First-principles data

MoCl5 adsorbed on a full inhibitor layer of ethanol (bound by EtOH + OH* → C2H5O* + H2O; 4.1 per nm²) on a-TiO₂ (4.1 OH/nm²) (1.46 nm² cell) was studied in transition-state theory on r2SCAN+rVV10 (remark: not checked against measurements; one patch of a glass that a learned potential made; with estimated vibrations), where its log10 of the frequency factor for molecular desorption in s⁻¹ at 400 °C equals 18.6 and its decadic logarithm of the molecular desorption rate constant in s⁻¹ at 550 °C equals 9.7.
MoO2Cl2 adsorbed on a full inhibitor layer of pyrrole (bound by pyrrole → C4H4N* + ½ H2; 3.9 per nm²), less one molecule per cell, on clean TiN(100) (1.78 nm² cell) was studied in transition-state theory on r2SCAN+rVV10 (remark: not checked against measurements; with estimated vibrations), where its log10 of the frequency factor for molecular desorption in s⁻¹ at 400 °C equals 19.1.
Within transition-state theory on r2SCAN+rVV10, H2 adsorbed on a full inhibitor layer of ethanethiol (bound by EtSH → C2H5S* + ½ H2; 6.1 per nm²) on bare Cu(111) (1.48 nm² cell) (remark: this method missed its lab check on layers' densities and losses) is found to have a log10 of the frequency factor for molecular desorption in s⁻¹ at 250 °C of 11.0, a decadic logarithm of the molecular desorption rate constant in s⁻¹ at 150 °C of 11.7, a decadic logarithm of the molecular desorption rate constant in s⁻¹ at 250 °C of 11.6, a decadic logarithm of the molecular desorption rate constant in s⁻¹ at 350 °C of 11.5 and a decadic logarithm of the molecular desorption rate constant in s⁻¹ at 450 °C of 11.4.
Within transition-state theory on r2SCAN+rVV10, H2 adsorbed on model native oxide of Cu: Cu₂O(100), bridging OH coverage 5.6 per nm² (1.43 nm² cell) (remark: not checked against measurements) is found to have a log10 of the frequency factor for molecular desorption in s⁻¹ at 250 °C of 12.2, a decadic logarithm of the molecular desorption rate constant in s⁻¹ at 150 °C of 12.2, a decadic logarithm of the molecular desorption rate constant in s⁻¹ at 250 °C of 12.3, a decadic logarithm of the molecular desorption rate constant in s⁻¹ at 350 °C of 12.2 and a decadic logarithm of the molecular desorption rate constant in s⁻¹ at 450 °C of 12.2.
Within transition-state theory on r2SCAN+rVV10, H2 adsorbed on CH3-terminated a-SiO₂ (a proxy for SiOCH, with Si-CH₃ and OH coverages of 2.8 and 1.4 nm⁻², respectively) holding the species formed in O-H* + MoO₂Br₂ → O-MoO₂Br* + HBr (1.45 nm² cell) (remark: not checked against measurements; one patch of a glass that a learned potential made; the slab may have a lower form) is found to have a log10 of the frequency factor for molecular desorption in s⁻¹ at 250 °C of 12.3, a decadic logarithm of the molecular desorption rate constant in s⁻¹ at 150 °C of 12.8, a decadic logarithm of the molecular desorption rate constant in s⁻¹ at 250 °C of 12.7, a decadic logarithm of the molecular desorption rate constant in s⁻¹ at 350 °C of 12.6 and a decadic logarithm of the molecular desorption rate constant in s⁻¹ at 450 °C of 12.6.
Within transition-state theory on r2SCAN+rVV10, H2 adsorbed on a full inhibitor layer of benzenethiol (bound by PhSH + NH2* → C6H5S* + NH3; 3.4 per nm²) on amorphous Si₃N₄ film surface with NH₂ and NH site densities of 4.3 and 4.3 nm⁻², respectively (1.16 nm² cell) (remark: this method missed its lab check on layers' densities and losses; one patch of a glass that a learned potential made; the slab has a lower form) is found to have a log10 of the frequency factor for molecular desorption in s⁻¹ at 250 °C of 12.7, a decadic logarithm of the molecular desorption rate constant in s⁻¹ at 250 °C of 12.9, a decadic logarithm of the molecular desorption rate constant in s⁻¹ at 350 °C of 12.9 and a decadic logarithm of the molecular desorption rate constant in s⁻¹ at 450 °C of 12.8.
Bis(ethylcyclopentadienyl)ruthenium adsorbed on a full inhibitor layer of bis(dimethylamino)dimethylsilane (bound by SiMe2(NMe2)2 + H* → SiC4H12N* + C2H7N; 1.7 per nm²), less one molecule per cell, on amorphous HfO2 with 6.7 OH per nm² (1.19 nm² cell) was studied in transition-state theory on r2SCAN+rVV10 (remark: not checked against measurements; one patch of a glass that a learned potential made; with estimated vibrations), where its log10 of the frequency factor for molecular desorption in s⁻¹ at 250 °C equals 18.2.
Within transition-state theory on r2SCAN+rVV10, H2 adsorbed on amorphous WO3 with 4.1 OH per nm² (a model of tungsten's native oxide), carrying the product of O-H* + MoO2Cl2 → O-MoO2Cl* + HCl (1.46 nm² cell) (remark: not checked against measurements; one patch of a glass that a learned potential made; the precursor's own reaction is doubtful) is found to have a log10 of the frequency factor for molecular desorption in s⁻¹ at 250 °C of 11.8, a decadic logarithm of the molecular desorption rate constant in s⁻¹ at 150 °C of 12.5, a decadic logarithm of the molecular desorption rate constant in s⁻¹ at 250 °C of 12.4, a decadic logarithm of the molecular desorption rate constant in s⁻¹ at 350 °C of 12.3 and a decadic logarithm of the molecular desorption rate constant in s⁻¹ at 450 °C of 12.2.